Calculated properties

According to r2SCAN, an O_i center in monoclinic HfO2 (minimum-energy configuration at every charge state) (remark: not checked against measurements) has a P_min (q = 0), lowest principal value of the elastic dipole tensor Pij (P > 0 for expansion) of 2.2 eV, a second-largest principal component of the elastic dipole tensor for charge state 0 (positive if the defect expands the lattice) of 4.6 eV and a P1 in the 0 charge state (elastic dipole principal values ordered P1 ≥ P2 ≥ P3, positive for dilatation of the crystal) of 6.4 eV.